compound; case; theory; remark; result
elementary step chd* → cyclo[CH₂CHCHCHCHCH]* + H* on Mo(110) with coadsorbed PF₃ at 3.6 per nm²; 1.12 nm² cell, chd: 1,3-cyclohexadiene; RPBE//rev-vdW-DF2; -; "barrier height from the adsorbed reactant to the transition state 0.45 eV; change in transition-state energy from the clean surface, with both energies relative to the gas 0.56 eV"
the reaction AlH(CH3)2* → AlH(CH3)* + CH3* on Al-terminated Al3Ta(110) precovered with 8.6 CH3O per nm²; 1.4 nm² cell; RPBE//rev-vdW-DF2; "the surface itself rearranges; the layer rearranges into a higher form than its reference, and a lower one may exist; an adsorbed state may be short-lived; the layer has a lower arrangement that the search missed; only an estimate, as no saddle converged; the reactant is unbound in this method, so this means little"; barrier height from the adsorbed reactant to the transition state 1.77 eV
reaction Ti(NH3)CpCl* → Ti(NH3)(Cp)* + Cl* on N/Ti-terminated TiN(100); -; RPBE//rev-vdW-DF2; the top lies below the separated reactants or products; barrier height from the adsorbed reactant to the transition state 0.64 eV
dissociation SiH₃N(CH₃)₂* → SiH₂N(CH₃)₂* + H* on the mixed Ni/Si-terminated NiSi(111) surface precovered with 1.9 dmap per nm²; 1.54 nm² cell, dmap: 1-dimethylamino-2-propoxide; optB88-vdW//rev-vdW-DF2; "the same calculation in rev-vdW-DF2 missed its lab check on clean surfaces' barriers; an adsorbed state may be short-lived; the layer has a lower arrangement that the search missed"; barrier height from the adsorbed reactant to the transition state 0.21 eV
the reaction H2* → 2 H* on Al-terminated γ-TiAl(110) precovered with 4.4 N(CH3)2 per nm²; 1.37 nm² cell; rev-vdW-DF2; "this method missed its lab check on clean surfaces' barriers; the saddle is mainly another motion than the bond's breaking"; "barrier height from the adsorbed reactant to the transition state 0.61 eV; E_a of the reverse step, with the products adsorbed apart as the reference 2.14 eV; transition-state level on the energy profile, with the gas-phase reactant as zero 0.53 eV"
reaction Ir(CH2CHCHCH2)(Cp)* → Ir(cyclo[CCHCHCHCH])(CH2CHCHCH2)* + H* on Ir(111) precovered with 7.4 O per nm²; supercell area of 1.61 nm²; RPBE//rev-vdW-DF2; the reactant is unbound in this method, so this means little; barrier height from the adsorbed reactant to the transition state 0.60 eV
dissociation step *CH₂NH₂ → *CH₂ + *NH₂ on the (110) facet of RuAl terminated by both Al and Ru; -; optB88-vdW//rev-vdW-DF2; "the same calculation in rev-vdW-DF2 missed its lab check; further bonds break past the saddle"; barrier height from the adsorbed reactant to the transition state 0.97 eV
surface reaction NH₂* → NH* + H* over η2-CuAl(001) (Al/Cu termination, b < c < a setting); -; r²SCAN+rVV10//rev-vdW-DF2; the same calculation in rev-vdW-DF2 missed its lab check; barrier height from the adsorbed reactant to the transition state 1.65 eV
reaction Rh(Me-amd)(CO)2* → Rh(CO)2* + Me-amd* on Rh(111) precovered with 23.5 B per nm²; 1.57 nm² cell, Me-amd: N,N'-dimethylacetamidinate; optB88-vdW//rev-vdW-DF2; "the same calculation in rev-vdW-DF2 missed its lab check on clean surfaces' barriers; the surface itself rearranges; an adsorbed state may be short-lived; the layer has a lower arrangement that the search missed; the search may have missed a lower arrangement of the layer; DFT didn't follow the whole path"; barrier height from the adsorbed reactant to the transition state 0.52 eV
the reaction SiH3Cl* → SiH2Cl* + H* on Si-terminated IrSi(011) (axes b < a < c) precovered with 8.9 Cl per nm²; 1.57 nm² cell; r²SCAN+rVV10//rev-vdW-DF2; "the same calculation in rev-vdW-DF2 missed its lab check on clean surfaces' barriers; the saddle has no imaginary mode on a rigid slab; DFT didn't follow the whole path"; "barrier height from the adsorbed reactant to the transition state 0.60 eV; change in transition-state energy from the clean surface, with both energies relative to the gas 0.77 eV"
the reaction BH2OC(CH3)(CHC(CH3)(O))* → BHOC(CH3)(CHC(CH3)(O))* + H* on Ru(10-11); -; RPBE//rev-vdW-DF2; "a lower, chelated state may have been missed; further bonds break past the saddle; the top lies below the separated reactants or products"; barrier height from the adsorbed reactant to the transition state -0.02 eV
reaction Mo((CH3)3CN)2(N(CH3)2)2* → Mo((CH3)3CN)2(CH3NCH2)(N(CH3)2)* + H* on Si-terminated tetragonal MoSi2(112) precovered with 4.8 Cl per nm²; supercell area of 1.65 nm²; RPBE//rev-vdW-DF2; "the surface itself rearranges; the layer rearranges into a higher form than its reference, and a lower one may exist; the reactant is unbound in this method, so this means little"; barrier height from the adsorbed reactant to the transition state 3.02 eV
AlH₃I* → AlH₃* + I* step on the (101) face of Al/Cu-terminated θ-CuAl₂; -; rev-vdW-DF2; this method missed its lab check; barrier height from the adsorbed reactant to the transition state 0.16 eV
H elimination from adsorbed cyclo[C(CH₂)CCCHCH] to cyclo[C(CH)CCCHCH]* and H* on the D0₂₃-ZrAl₃(110) surface terminated by Al; -; r²SCAN+rVV10//rev-vdW-DF2; the same calculation in rev-vdW-DF2 missed its lab check; barrier height from the adsorbed reactant to the transition state 1.40 eV
CH₃CH₂CH₂CH* dissociation to CH₃CH₂CH₂C* and H* on C54-phase TiSi₂(131) with mixed Si/Ti termination (indexed with a < b < c); -; rev-vdW-DF2; this method missed its lab check; barrier height from the adsorbed reactant to the transition state 0.79 eV
the reaction SiH3Cl* → SiH2Cl* + H* on Si-terminated tetragonal WSi2(112) precovered with 4.0 N(CH3)2 per nm²; 1.24 nm² cell; r²SCAN+rVV10//rev-vdW-DF2; the same calculation in rev-vdW-DF2 missed its lab check on clean surfaces' barriers; "barrier height from the adsorbed reactant to the transition state 0.69 eV; E_a of the reverse step, with the products adsorbed apart as the reference 1.44 eV; transition-state level on the energy profile, with the gas-phase reactant as zero 0.35 eV"